First-principles data

Ra2SiO4 (C2/c, No. 15) | DFT-r2SCAN (remark: the crystal is unstable) | exothermicity of the reaction with ice: 0.20 eV per molecule